vdW-DF gives monoclinic indium digermanate (biaxially strained by +0.5% in the (001) plane) a theoretical band gap of 1.2 eV. Experiment gives unstrained In2Ge2O7 (C2/m) a band gap of 4.43 eV.